Computed values

MgO5ScTa (space group #38), S_O (site 2 of 6), 1 in 30 by rMS-RPBEl (remark: doubtful: it includes the strain energy of another functional's geometry) => substitution energy 4.30 eV